Crystal; Symmetry; Case; Theory; Remark; Substitution energy E_sub [eV]
ordered W0.375Mo0.625; No. 25; substitutional Nb impurity at the Mo site (Nb_Mo) (site 3 of 5), 1 out of 20; PET-OMAD-S (machine-learned potential); -; -0.27
Hf2Ge; I4/mcm; Ir substituting for Hf, 1 in 16; r2SCAN+rVV10; -; 1.36
HgZn2S2Te; No. 156; substitutional Sb impurity at the Te site (Sb_Te) (next to 4 Zn), 1 out of 8; r²SCAN; -; 1.37
Mg4RhGa; No. 140; substitutional Pb impurity at the Ga site (Pb_Ga), 1 out of 4; OFR2; doubtful: it includes the strain energy of another functional's geometry; 0.62
Zn2SiO4; No. 122; substitutional Ca impurity at the Zn site (Ca_Zn), 1 out of 8; HSE; -; -2.98
HfNbCr4; No. 216; substitutional vanadium impurity at the Cr site, 1 out of 16; SevenNet-l3i5 (machine-learned potential); -; -0.10
SiC; No. 156; substitutional Li impurity at the Si site (Li_Si) (site 5 of 5), 1 out of 35; r2SCAN+rVV10; -; 5.59
Cu3PSe4; No. 31; substitutional Sn impurity at the P site (Sn_P), 1 out of 4; r²SCAN; -; -0.84
Pd5InGe; No. 123; substitutional Li impurity at the Pd site (Li_Pd) (12-fold site), 1 out of 20; HSE; -; -0.30
Mn3Rh2Se8; No. 12; substitutional Ir impurity at the Rh site (Ir_Rh), 1 out of 4; MACE-MPA-0 (machine-learned potential); not the ground state; 0.45
Ca2CoSi2O7; P-421m; Na substituting for Ca, 1 in 8; GGA-PBEsol; -; 2.55
ordered SnS0.25Se1.75; -; substitutional Cl impurity at the Se site (Cl_Se) (site 7 of 7) in a sheet, 1 out of 21; GGA-PBEsol; doubtful; -0.93
Ta3Al2C; P4132; Hf substituting for Ta, 1 in 12; r²SCAN; -; -0.22
In5AlP4As2; No. 6; substitutional Sn impurity at the Al site (Sn_Al), 1 out of 4; GGA-PBEsol; doubtful; 1.39
α-PbO; -; substitutional Nb impurity at the Pb site (Nb_Pb), 1 out of 16; HSE; doubtful: it includes the strain energy of another functional's geometry; -0.71
La2RuNi3; No. 166; substitutional Zr impurity at the La site (Zr_La), 1 out of 8; PET-OMAD-S (machine-learned potential); -; 0.27
Ti2InN MAX phase; -; substitutional Mg impurity at the In site (Mg_In), 1 out of 8; SOGGA11; -; 0.18
HfNb5C3N3; No. 156; substitutional Zr impurity at the Hf site (Zr_Hf), 1 out of 4; PET-OMAD-S (machine-learned potential); -; 0.08
WSnS2Se2; No. 187; substitutional Pb impurity at the Sn site (Pb_Sn), 1 out of 4; HSE06+D3(BJ); -; 0.97
TiCoSi; No. 157; substitutional Rh impurity at the Si site (Rh_Si) (next to 6 Co and 3 Ti), 1 out of 9; HSE; doubtful: it includes the strain energy of another functional's geometry; 2.29
1T-TiSe2; -; substitutional Ir impurity at the Ti site (Ir_Ti), 1 out of 9; TM; doubtful: it includes the strain energy of another functional's geometry; 2.76
LiAg3Br4; I-42m; Zn substituting for Li, 1 in 4; LDA; doubtful: it includes the strain energy of another functional's geometry; 3.26
NbPdSi; No. 62; substitutional Pt impurity at the Pd site (Pt_Pd), 1 out of 8; GGA-PBEsol; -; -0.36
ZnMoO4; C2/m; N substituting for O (site 3 of 5), 1 in 16; GGA-PBEsol; -; 4.55